We ran DFT-PBEsol on the solute Sn on the (111) surface of Ir in Fm-3m (unreconstructed, with the B step (close-packed, with a triangular microfacet), on the vicinal (332) surface with terraces 12.5 Å wide, one Sn per 8.1 Å of step, with Sn as an adatom on the terrace, in an fcc hollow) and found that its vertical distance above the unrelaxed terrace plane is 2.15 Å and its minimum Sn-Ir distance is 2.70 Å.